Calculated properties

formula	symmetry	case	theory	calculated gap between filled and empty levels [eV]
orthorhombic GeSi15	Pmm2	neutral Si monovacancy (site 10 of 11), 32-atom supercell	LDA	0.000
trigonal SrCaGe	P31m	Ba-on-Sr substitution, 1 out of 9	optPBE-vdW	0.142
pyrite-type palladium pernitride	-	Cu-on-Pd substitution, 1 out of 16	PBEsol	0.000
Cu2HgSnTe4	I-42m	Ru substituting for Cu, 1 in 8	HSE06	0.000